[transition-state theory on ωB97M-V//r2SCAN+rVV10 with a CCSD(T) cluster correction] F-covered amorphous SiO2 (4.1 F atoms/nm²), ligand transfer F* + SOCl2 → Cl* + SOFCl, which hands Cl to a top Si atom (originally bonded to 3 O and 1 F), 1.45 nm^2 surface supercell (remark: r2SCAN+rVV10 missed its lab check on barriers; one patch of a glass that a learned potential made; the surface is metastable, as it has a lower form): lg(r/s⁻¹) per free surface site at 150 °C, starting from the gas at a pressure of 1 Torr = -25.5, lg(r/s⁻¹) per free surface site at 250 °C, starting from the gas at a pressure of 1 Torr = -20.4, lg(r/s⁻¹) per free surface site at 350 °C, starting from the gas at a pressure of 1 Torr = -17.0, log10 of the rate coefficient in s⁻¹ for crossing the activation barrier from the adsorbed state, 150 °C = -19.5, log10 of the rate coefficient in s⁻¹ for crossing the activation barrier from the adsorbed state, 250 °C = -13.5, log10 of the rate coefficient in s⁻¹ for crossing the activation barrier from the adsorbed state, 350 °C = -9.4